Calculated properties

| Crystal | Case | Functional | Remark | Result |
|---|---|---|---|---|
| C2H6 adsorbed on N-terminated ε-TaN(10-11) | - | optB88-vdW//rev-vdW-DF2 | the same calculation in rev-vdW-DF2 missed its lab check | Ead (negative = bound) -0.62 eV; formation energy with CH4(g) and H2(g) as reference states 0.09 eV |
| RuCp2 adsorbed on Ru(0001), with a full layer of H in fcc hollows | molecular adsorption, coverage 0.99 nm⁻² | r²SCAN+rVV10 | not checked against measurements | energy of adsorption, negative when adsorption is favorable -0.61 eV |
| hexafluoroacetylacetone (enol) adsorbed on bare Cu(111) | molecular adsorption, coverage 1.14 nm⁻² | r²SCAN+rVV10 | this method missed its lab check | energy of adsorption, negative when adsorption is favorable -0.81 eV |
| cyclo[CH(CH2CH3)CH2CH2CH2CH2] adsorbed on Si-terminated NiSi2(111) | - | optB88-vdW//rev-vdW-DF2 | the same calculation in rev-vdW-DF2 missed its lab check | Ead (negative = bound) -0.67 eV; formation energy with CH4(g) and H2(g) as reference states 3.98 eV |
| HCl on θ = 0.5 ML O (threefold hollows, 2×1) on Mo(110) | molecular adsorption, coverage 0.89 nm⁻² | rev-vdW-DF2 | not checked against measurements; at best metastable, as a reacted form is lower in r2SCAN+rVV10 | energy of adsorption, negative when adsorption is favorable -0.35 eV |
| CH3CHCH2/C49-TiSi2(021) (Si-terminated, a < c < b) | - | r²SCAN+rVV10//rev-vdW-DF2 | the same calculation in rev-vdW-DF2 missed its lab check | Ead (negative = bound) -1.32 eV; formation energy with CH4(g) and H2(g) as reference states 1.84 eV |
| 3-hexyne adsorbed on bare α-MoO3(010) | molecular adsorption, coverage 0.77 nm⁻² | RPBE-D3//r²SCAN+rVV10 | electrons probably enter the slab's conduction band, so it's sensitive to the cell and method; a bond of the surface opens | energy of adsorption, negative when adsorption is favorable -0.87 eV |
| CF3 adsorbed on bare α-Al2O3(0001) | coverage 0.73 per nm², intact | rev-vdW-DF2//r²SCAN+rVV10 | not checked against measurements | energy of adsorption, negative when adsorption is favorable -0.31 eV |
| ZrCp(NMe2)3 adsorbed on hydroxylated monoclinic HfO2(-111), with 2.3 terminal OH, 2.3 bridging OH and 2.3 H2O per nm² | molecular adsorption, coverage 0.76 nm⁻² | HSE06-D3//r²SCAN+rVV10 | not checked against measurements | energy of adsorption, negative when adsorption is favorable -1.16 eV |
| Ir(hfac)(CO)2 adsorbed on Ir(111) | hfac: hexafluoroacetylacetonate | r²SCAN+rVV10//rev-vdW-DF2 | the same calculation in rev-vdW-DF2 missed its lab check | Ead (negative = bound) -3.62 eV; formation energy relative to Ir(s), CH4(g), H2O(g), HF(g) and H2(g) 11.91 eV |
| Si(NMe2)4 adsorbed on α-cristobalite SiO2(101) with 4.9 single silanols per nm² | molecular adsorption, coverage 0.61 nm⁻² | r²SCAN+rVV10 | this method missed its lab check | energy of adsorption, negative when adsorption is favorable -0.99 eV |
| HBr adsorbed on fluorinated rutile SnO2(110) with 4.7 terminal and 4.7 bridging F per nm² | molecular adsorption, coverage 0.78 nm⁻² | r²SCAN+rVV10 | not checked against measurements; depends on the slab's thickness | energy of adsorption, negative when adsorption is favorable -0.34 eV |